Computed values

one Ti atom on free-standing pristine monolayer 1H-NbS2 / rev-vdW-DF2 (remark: the same calculation in r2SCAN+rVV10 missed its lab check) / binding energy (at its deepest site, against the free atom, positive if bound) 7.05 eV / energy relative to the free atom (at the transition state for passing through) -3.84 eV / energy relative to bulk Ti (at its deepest site) -1.67 eV / energy relative to bulk Ti (at the transition state for passing through) 1.54 eV